Computed values

Th16Au15In16 (I-43m) by DFT-r2SCAN → calculated density 10.90 g/cm^3, decomposition energy ΔEd (compound minus competing phases) 25 meV per atom, E_coh 4.62 eV atom⁻¹, density of states at the Fermi level 0.25 per eV per atom
Ba2O (Ibam) by DFT-r2SCAN → calculated density 3.24 g/cm^3, E_coh 4.18 eV atom⁻¹, density of states at the Fermi level 0.57 per eV per atom
HfMn6Sn6 (P6/mmm) by DFT-r2SCAN → calculated density 8.34 g/cm^3, E_coh 3.58 eV atom⁻¹, density of states at the Fermi level 0.769 per eV per atom
Mg3Ni7B2 (R-3m) by DFT-r2SCAN → calculated density 6.02 g/cm^3, decomposition energy ΔEd (compound minus competing phases) -15 meV per atom, E_coh 4.47 eV atom⁻¹, density of states at the Fermi level 0.44 per eV per atom
La2MoO6 (C2/c) by r2SCAN+U → calculated density 5.88 g/cm^3, decomposition energy ΔEd (compound minus competing phases) -53 meV per atom
TaPtAl (P6_3/mmc) by DFT-r2SCAN → calculated density 14.15 g/cm^3, decomposition energy ΔEd (compound minus competing phases) 110 meV per atom, E_coh 6.44 eV atom⁻¹, density of states at the Fermi level 0.60 per eV per atom
Ni5B2 (C2/c) by DFT-r2SCAN → calculated density 8.26 g/cm^3, decomposition energy ΔEd (compound minus competing phases) 0 meV per atom, E_coh 5.35 eV atom⁻¹, density of states at the Fermi level 0.46 per eV per atom
ferroelectric LiTaO3 (R3c) by DFT-r2SCAN → calculated density 7.45 g/cm^3, decomposition energy ΔEd (compound minus competing phases) -38 meV per atom, E_coh 6.56 eV atom⁻¹; vs expt.: density = 7.45 g/cm³ (trigonal, single crystal, 298 K)
Lu3Ru2Ge3 (Cmcm) by DFT-r2SCAN → calculated density 10.36 g/cm^3, decomposition energy ΔEd (compound minus competing phases) -4 meV per atom, E_coh 5.48 eV atom⁻¹, density of states at the Fermi level 0.33 per eV per atom
KSiTe2 (P-421c) by DFT-PBEsol → calculated density 3.68 g/cm^3, decomposition energy ΔEd (compound minus competing phases) 22 meV per atom
Ir2Ga (C2/m) by DFT-r2SCAN → calculated density 17.81 g/cm^3, E_coh 5.92 eV atom⁻¹, density of states at the Fermi level 0.673 per eV per atom
Hf3Ge (P4_2/n) by DFT-r2SCAN → calculated density 12.47 g/cm^3, decomposition energy ΔEd (compound minus competing phases) 19 meV per atom, E_coh 6.26 eV atom⁻¹, density of states at the Fermi level 0.76 per eV per atom